Simulation summary

At the RPA@r2SCAN level, B8Ir3Pt [No. 42] shows an energy of mixing from IrB2 and PtB2 in the Pmmn structure of 4.998 meV/atom.